DFT results

2H-SnS₂, phosphorus replacing sulfur, +1.6% biaxial strain in the (0001) plane, 1/18 doping
functional: r2SCAN+D3(BJ)
substitutional energy: 2.37 eV

LiNbO3-type LiOsO₃, (112̄0) facet, 5.0 Å thick film
functional: PBEsol
mean nearest-neighbour distance: 1.870 Å
separation of the film's two opposite outermost atomic planes: 4.945 Å
shortest interatomic contact: 1.763 Å